First-principles data

Q: What does LAK ΔSCF on r²SCAN geometries give for an O atom (neighbours Ga at 1.82 Å (which has 4 O), Zn at 2.04 Å (5 O), In at 2.20 Å (5 O), Zn at 2.23 Å (3 O); 2.74 Å from the defect) at interstitial H (charge -1; as H on metal; nearest metals Zn at 1.6 Å, Zn at 2.0 Å, Zn at 2.6 Å, Ga at 3.1 Å and Ga at 3.2 Å) in amorphous InGaZnO4 with a low mass density of 5.53 g cm⁻³ (remark: not checked against measurements; a learned potential made the glass; usually not the lowest form at this charge; without the cell's charged background, about 0.2 eV higher per unit of positive charge)?
A: The XPS chemical shift ΔE_b of the O 1s level relative to its mean in the defect-free film is -0.55 eV.